Simulation summary

Calculations on the (010) IrPtSi₂ surface (P2₁/m) (film thickness 7.1 Å) with DFT (PBE) yield a γ_surf of 1.96 J/m2.

Calculations on the (112̄0) KInS₂ surface (R3̄m) (film thickness 5.9 Å) with PBE0@PBE yield a calculated direct band gap of 3.460 eV.